| crystal | symmetry | system | theory | remark | result |
|---|---|---|---|---|---|
| bare Ag(111) | - | ordered monolayer of the carboxylic acid C3H6O2 (R-COOH → RCOO* + ½ H2, R = ethyl), 5.56 molecules per nm², 2 per cell | BEEF-vdW on rev-vdW-DF2 geometries | not checked against measurements | ΔE_rxn per molecule (vs uncoated surface + gas, negative if favourable) -0.09 eV; work function Φ of the uncoated substrate 4.65 eV |
| single-atom Ni adsorbate on free-standing puckered SnSe monolayer | - | - | HSE06 | the same atoms are lower as another defect; such sites, shapes and spins missed their lab check | Ni Bader charge, charge state -2 -0.12 e |
| antipolar orthorhombic (Pbca) ZrO2 with Ga on 6.25% of the cation sites and compensating vacancies on 1.56% of the O sites | - | clamped to the polar phase's (111) plane at -3% biaxial strain, in its own lowest orientation, one quasi-random Zr30Ga2O63 cell | PBEsol | not checked against measurements | pseudocubic lattice parameter, shortest axis 4.959 angstrom; pseudocubic lattice parameter bpc, with apc ≤ bpc ≤ cpc 5.032 angstrom; longest edge of the pseudocubic cell 5.184 angstrom |
| indium gallium zinc oxide | #10 | native O interstitial neighboring Hf replacing In, ordered cation arrangement, at the In site with 6 O nearest neighbours, mean distance 2.19 Å, net magnetization 0 μB in charge state +1 and 1 μB in charge state 0, metastable structure in charge state +1 | HISS | a lower electronic state was found; one charge is never the lowest (negative U); such values missed their lab check | vertical optical ionization energy, electron to the conduction band, initial charge state 0 4.04 eV |
| elemental silicon | - | S substitutional neighboring a S substitutional, charge-state-specific ground-state geometry | HSE06 | - | relaxation volume for q = +1, EF at the VBM -0.4 Å^3; V_rel (q = +1, EF = CBM) -3.3 Å^3; slope of defect formation energy vs. (001) biaxial tensile strain, charge state +1, Fermi level at VBM 3 meV/%; dE_f/dε for uniaxial stress ∥ [110] (ε > 0 in tension, q = +1, EF = E_VBM, min. over orientations) -46 meV/%; max. dE_f/dε over orientations (uniaxial stress ∥ [110], tensile ε > 0, q = +1, EF = E_VBM) 49 meV/% |
| 4H-SiC | P63mc | C on Si's site next to Ga on Si's site, 4H polytype, charge -1, on the Si site with 4 C at 1.89 to 1.90 Å and the Si site with 4 C at 1.88 to 1.89 Å, atom: Ga with 4 C at 1.98 to 2.03 Å, part of the defect | r2SCAN ΔSCF | such values missed their lab check, which had only other elements | Ga 2p core-level shift with respect to Ga_Si in the -1 charge state -0.03 eV; Ga 2p initial-state CLS vs. Ga_Si (q = -1) -0.02 eV; final-state contribution to the Ga 2p core-level shift relative to Ga on the Si site in charge state -1 -0.01 eV |
| HfAl2O5 in the amorphous state | - | one triplet O2 molecule, at one cell's bottleneck, in a ring of 4 Al, 1 Hf and 5 O atoms, centred 1.74 Å from the nearest atom of the undisturbed glass, closest contact O to O 2.27 Å | rev-vdW-DF2 on r2SCAN+rVV10 geometries | not checked against measurements; a learned potential made the glass; the search can miss sites where the gas takes an electron or reacts; for the intact gas, which may also react with the glass | activation energy of permeability (peak of the lowest-barrier path across the glass, gas-phase reference) 3.20 eV; activation energy for diffusion, from the most stable site to the top of the easiest path through the glass 1.78 eV |
| amorphous In-Ga-Zn oxide (In:Ga:Zn = 5:1:6) | - | In atom (neighbours O at 2.14, 2.18, 2.19 and 2.21 Å; H at 1.88 Å; nearest metal In at 3.10 Å; 1.88 Å from the defect) at an O vacancy with one H 3.5 Å away (charge 0; as H on metal; the missing O was bonded to 3 In; the metals nearest to the vacant site are In at 2.0 Å, In at 2.3 Å, In at 2.5 Å, In at 2.8 Å and Zn at 3.4 Å) | HSE06 on r2SCAN geometries | not checked against measurements; a learned potential made the glass; it may ionize in a larger cell; this method's Ga and In couplings were 30 to 70% too small in two measured radicals; the isotropic part lacks core polarization; this form is never the stable one in HSE06 | isotropic ¹¹⁵In HFCC 154 MHz; smallest-magnitude principal value of the ¹¹⁵In hyperfine tensor 143 MHz; second-strongest principal hyperfine coupling to the indium-115 nucleus 144 MHz; principal value of A(¹¹⁵In) with the largest magnitude 175 MHz |
| magnesium monoxide | - | vanadium replacing Mg, charge +2, spin 1/2, about D4h symmetry, nucleus: V with 6 O at 1.90 to 1.99 Å, part of the defect and with the most spin | DD-PBE0 on HSE06 geometries | - | spin-up minus spin-down electron count in the atom's Voronoi cell 0.970 electrons |
| HfCl4 + Ga(CH3)3 → Hf(CH3)Cl3 + Ga(CH3)2Cl (gas-phase ligand exchange) | - | - | collision-limit rate theory on r2SCAN-D4//ωB97X-D3(BJ) | not checked against measurements; no saddle was found, and the real rate may be far lower | upper limit to log₁₀ k at 100 °C (high-pressure limit, k in cm³ molecule⁻¹ s⁻¹) -13.4; upper limit to log₁₀ k at 200 °C (high-pressure limit, k in cm³ molecule⁻¹ s⁻¹) -12.3; upper limit to log₁₀ k at 300 °C (high-pressure limit, k in cm³ molecule⁻¹ s⁻¹) -11.5; upper limit to log₁₀ k at 400 °C (high-pressure limit, k in cm³ molecule⁻¹ s⁻¹) -11.0 |
| gas-phase oxidative addition Rh(C2H4)(acac) + H2S → RhH(C2H4)(acac)(SH) | - | acac: acetylacetonate | transition-state theory with Eckart tunneling on ωB97M-V//ωB97X-D3(BJ) | this method missed its lab check on rates; in ωB97M-V at 300 °C it's limited by collisions, so only an upper bound; overstated, as the saddle lies below the reactants; may be far slower at low pressure | log10 P_rxn (per collision, T = 100 °C, high-pressure limit) 0.0; log10 P_rxn (per collision, T = 200 °C, high-pressure limit) 0.0; log10 P_rxn (per collision, T = 300 °C, high-pressure limit) 0.0; log10 P_rxn (per collision, T = 400 °C, high-pressure limit) 0.0 |
| uncovered amorphous Al2O3 surface | - | one impact of a neutral 50 eV Ar atom, normally incident, aimed 0.83 Å from O at depth 1.5 Å and 1.21 Å from Al at depth 1.9 Å, substrate temperature 0 K, depths relative to the highest substrate atom, negative above it | r2SCAN molecular dynamics | one trajectory, not a mean; a learned potential made the glass | projectile kinetic energy Ek at time 0.8 fs 50.02 eV; projectile kinetic energy Ek at time 5 fs 49.79 eV; projectile kinetic energy Ek at time 9.2 fs 47.86 eV; projectile kinetic energy Ek at time 13.5 fs 39.12 eV; projectile kinetic energy Ek at time 17.1 fs 27.26 eV; projectile kinetic energy Ek at time 19.1 fs 21.68 eV |